r2SCAN+rVV10 predicts that NdSe2 in P2_1/c, No. 14 has a bulk modulus of 74 GPa.

r2SCAN meta-GGA gives LaCu5Si3 in Pnma, No. 62 a bulk modulus of 126 GPa.

r2SCAN meta-GGA predicts that Mn6Co5Ge in Imm2, No. 44 has a bulk modulus of 157 GPa.

r2SCAN meta-GGA predicts that La6BiSe3 in P2_1/m, No. 11 has a bulk modulus of 50 GPa.

r2SCAN+rVV10 gives CdAlSbTe in R3m, No. 160 a bulk modulus of 42 GPa.

r2SCAN meta-GGA predicts that Bi12GaO20 in I23 has a bulk modulus of 60 GPa.

r2SCAN meta-GGA gives TiFe31Pd32 in I4/mmm a bulk modulus of 177 GPa.

r2SCAN+rVV10 predicts that La3Bi2Se in P-3m1 has a bulk modulus of 59 GPa.

r2SCAN+U gives Ca8La8Co7InNb8O48 in P1 a bulk modulus of 156 GPa.

r2SCAN+rVV10 predicts that Sr2Pd2Sb in C2/c, No. 15 has a bulk modulus of 64 GPa.

r2SCAN+U predicts that La2MoO5 in P4/m has a bulk modulus of 130 GPa.

r2SCAN+rVV10 gives Sc3SnC in Pm-3m a bulk modulus of 110 GPa.